Simulation summary

PBE+rVV10L run on SrCaHfRuO6 (I-4, no. 82) (remark: doubtful: the cell and its end members may not have kept one structure) finished: enthalpy of mixing ΔH_mix from the I4/m end members Sr2HfRuO6 and Ca2HfRuO6 = 4.856 meV per atom